Computed values

Calculations on 4H-silicon carbide (initially P63mc) with DFT-PBEsol yield an energy relative to the R3m structure of -0.56 meV/atom.